First-principles data

Within rVV10, Pd2Te3 in R-3m is found to have a theoretical electronic band gap of 0.00 eV.

In the lab, unstrained AgGaP2Se6 (β, trigonal) shows a band gap of 1.91 eV. Within r²SCANh, AgGaP2Se6 in P-31c ((0001)-plane biaxial strain: +1%) is found to have a theoretical electronic band gap of 1.43 eV.

CdCo2AsP in I4mm was studied in r2SCAN (remark: doubtful: it includes the strain energy of another functional's geometry), where its enthalpy of formation equals -0.12 eV atom⁻¹.

Within MACE-MPA-0 (machine-learned potential), BaPb3O4 in Cmmm is found to have a bulk modulus of 84 GPa.